compound	symmetry	case	method	remark	substitution energy [eV]
Zr3Pt2PdZn3	P31m	Al substituting for Zn, 1 in 9	HSE06	-	-0.83
In8PAs7	Cm	S substituting for As (site 4 of 7), 1 in 21	r2SCAN	doubtful	-0.07
In4S3Se3	C2	As substituting for Se (site 2 of 2), 1 in 9	PBEsol	-	1.75
rock-salt TaC	Fm-3m	Rh_Ta defect, substitution level 1/16	PET-OMAD-S (machine-learned potential)	-	3.84
Y4CuZn2Ga	R-3m	Hg_Zn defect, substitution level 1/8	HSE06	-	-0.40
ZrNi2Si2	I4/mmm	Sn_Ni defect, substitution level 1/10	HSE06	-	2.88
ZrWN2	P-6m2	H_N defect (next to 2 W and 3 Zr), substitution level 1/16	r2SCAN	-	1.13
L10 AuCu	-	W_Cu defect, substitution level 1/16	HSE06	-	3.00
cubic antiperovskite Ba3SnO	-	P_Sn defect, substitution level 1/7	PET-MAD-S 1.6 (machine-learned potential)	-	-0.19
Sc3In3Ga2N8	P2/m	Mg_Ga defect (site 2 of 2), substitution level 1/4	LDA	doubtful: it includes the strain energy of another functional's geometry	-0.96
NaAuPbTe2	P-1	Ag_Pb defect, substitution level 1/6	SevenNet-l3i5 (machine-learned potential)	doubtful: it relaxed to a cell whose proportions differ from the given one's by over 8%	0.63
Hf2Ti2BiSb	I4mm	Ga_Sb defect, substitution level 1/5	HSE06	doubtful: it includes the strain energy of another functional's geometry	0.33
Li4TeO5	P-1	N_O defect (site 5 of 5), substitution level 1/20	r2SCAN+rVV10	-	5.16
Li3RhH4	Cmcm	Pt_Rh defect, substitution level 1/8	r2SCAN	-	-0.19
MnAu3Cu4	Pmma	Fe_Mn defect, substitution level 1/4	PBEsol	-	0.39
tetragonal FeSi2	-	In_Si defect, substitution level 1/16	r2SCAN	-	1.45
chalcopyrite ZnSnAs2	I-42d	Re substituting for Sn, 1 in 8	HSE06	doubtful: it includes the strain energy of another functional's geometry	2.63
HfCu4Zn4	I4/mmm	In substituting for Zn, 1 in 12	SevenNet-l3i5 (machine-learned potential)	-	0.42
Nb3CN2	R32	Hf_Nb defect (site 1 of 2), substitution level 1/24	PET-OMat-S (machine-learned potential)	-	-1.26
RuPdP	F-43m	Pt_Pd defect, substitution level 1/8	MS0	doubtful: it includes the strain energy of another functional's geometry	-0.03
pilsenite (Bi4Te3)	-	Au_Bi defect (6-fold site), substitution level 1/16	LAK	-	0.50
Heusler NbRu2Al	-	Mo_Nb defect, substitution level 1/8	PBEsol	-	1.28
cinnabar-phase CdTe	-	Mo_Cd defect, substitution level 1/12	r2SCAN	-	2.73
A15 V3Sn	-	Pd_Sn defect, substitution level 1/8	OFR2	doubtful: it includes the strain energy of another functional's geometry	0.15